gaseous PCl2(NHtBu), name: (tert-butylamino)dichlorophosphine | binary-encounter-Bethe (BEB) theory on G0W0 levels//ωB97X-D3(BJ) (remark: not checked against measurements) | total electron ionization cross section at 10 eV 0.0557 Å² | total electron ionization cross section at 12 eV 0.732 Å² | total electron ionization cross section at 15 eV 3.28 Å² | total electron ionization cross section at 20 eV 8.83 Å² | total electron ionization cross section at 30 eV 16.7 Å² | total electron ionization cross section at 50 eV 23.0 Å²
gaseous Ti(OMe)4(SMe2), name: (dimethyl sulfide)tetramethoxotitanium | binary-encounter-Bethe (BEB) theory on G0W0 levels//ωB97X-D3(BJ) (remark: not checked against measurements) | total electron ionization cross section at 10 eV 0.242 Å² | total electron ionization cross section at 12 eV 1.79 Å² | total electron ionization cross section at 15 eV 4.93 Å² | total electron ionization cross section at 20 eV 12.5 Å² | total electron ionization cross section at 30 eV 23.4 Å² | total electron ionization cross section at 50 eV 32.5 Å²
gaseous SeHCl, name: chlorohydridoselenium | binary-encounter-Bethe (BEB) theory on G0W0 levels//ωB97X-D3(BJ) (remark: not checked against measurements) | total electron ionization cross section at 10 eV 0.0950 Å² | total electron ionization cross section at 12 eV 0.519 Å² | total electron ionization cross section at 15 eV 1.66 Å² | total electron ionization cross section at 20 eV 3.77 Å² | total electron ionization cross section at 30 eV 6.36 Å² | total electron ionization cross section at 50 eV 8.12 Å²
gaseous Fe(chd)(CO)2, name: dicarbonyl(1,3-cyclohexadiene)iron | binary-encounter-Bethe (BEB) theory on Hartree-Fock orbitals with an ωB97M-V threshold (remark: not checked against measurements; its ionization threshold is unsure; a ground state's spin is unsure) | total electron ionization cross section at 10 eV 0.957 Å² | total electron ionization cross section at 12 eV 1.88 Å² | total electron ionization cross section at 15 eV 3.61 Å² | total electron ionization cross section at 20 eV 7.30 Å²